First-principles data

## α-cristobalite SiO₂(101) with 4.9 Q3 silanols (single Si-OH) per nm², reaction O-WCl4* + Si2H6 → O-WHCl3* + SiH2(SiH3)Cl (ligand swap with a co-reactant; following O-H* + WCl5 → O-WCl4* + HCl; the grafted W is bonded to one O and one OH of the surface), 1.63 nm² cell
transition-state theory on rev-vdW-DF2//r2SCAN+rVV10 results
remark: not checked against measurements; the reference surface relaxed to a lower form
log10 of the rate constant in s⁻¹ from the adsorbed state at 300 °C: 5.0
log10 of the rate constant in s⁻¹ from the adsorbed state at 400 °C: 6.1